DFT results

When the neutral v_N defect (next to 5 Ti and 1 V) in ZrTi₆VN₄ (Amm2) (24-atom supercell, elemental reference states) is calculated with DFT (PBEsol), the formation enthalpy is 4.72 eV.
We ran DFT (PBEsol) on the Fe_Mo defect in MoNi₂Si₃ (Pmc2₁) (1/4 substitution) and found that its substitution energy is 0.63 eV.
We ran HSE06 hybrid DFT on the CoPt₂Ni (100) surface (I4/mmm) (5.7 Å slab) (remark: doubtful: the cells may be in different spin or electronic states, so their differences needn't come from the stated change) and found that its average DOS within approximately ±0.2 eV of the Fermi level is 0.354 states/eV per atom, its spin polarization P close to the Fermi level is -43.62 % and its maximum local spin moment is 2.605 μ_B.
We ran PET-OMAD-S (machine-learned potential) on Nb2WSiGe5 (C2) and found that its VRH shear modulus G is 109.4 GPa, its E_VRH is 267.8 GPa, its highest Γ-point phonon frequency of the simulation cell is 354.8 1/cm, its mixing energy relative to Nb₂WSi₆ and Nb₂WGe₆ in the C222 structure is 7.978 meV/atom, its VRH Poisson's ratio is 0.224 and its aggregate compressional wave velocity VP is 5.782 km/s.
When the As_Si defect in Ga₂SiTe (I-42d) (1/8 substitution) is calculated with DFT (PBEsol), the substitution energy is -0.06 eV.
We ran r²SCAN+rVV10 on the Pd_Co defect in Fe₇Co₂PtNi₄ (P2/m) (1/4 substitution) and found that its average DOS within approximately ±0.4 eV of the Fermi level is 0.681 states/eV per atom, its spin polarization P close to the Fermi level is -61.95 %, its total spin magnetic moment of the cell is 53 μ_B and its maximum local spin moment is 3.130 μ_B.
We ran HSE06 hybrid DFT on ordered BeHg₀.₅Zn₀.₅Te₀.₅Se₁.₅ (Cm) and found that its calculated band-gap energy is 1.50 eV.
We ran MS-PBEl on the AlCu (010) surface (P2₁/m) (11.9 Å slab) and found that its electron work function is 4.58 eV.